DFT results

Crystal & System & Method & Remark & Result \\
\hline
wurtzite GaN with 33.3% Gd on the cation sublattice & (0001)-oriented film at 0% biaxial strain, single Ga32Gd16N48 special quasirandom structure, monodomain & LDA & the same calculation in r2SCAN+rVV10 missed its lab check & d33,f (clamped film, out-of-plane) 7.56 pm/V \\
amorphous-phase InGaZnO4 & H atom (neighbours Zn at 1.57 Å (which has 2 O), Zn at 1.82 Å (4 O); nearest O at 2.77 and 2.91 Å) at an O vacancy holding one H (charge +1; as H on metal; the missing O was bonded to 1 Ga and 2 Zn; nearest metals Zn at 1.8 Å, Zn at 2.6 Å, Ga at 3.5 Å, Zn at 3.6 Å and Zn at 3.6 Å) & HSE06 on r²SCAN geometries & such values missed their lab check, which had only other elements; a learned potential made the glass; includes a lasting rearrangement of the glass & NQCC C_Q for ²H 0.071 MHz; asymmetry η_Q of the quadrupole coupling tensor 0.37 \\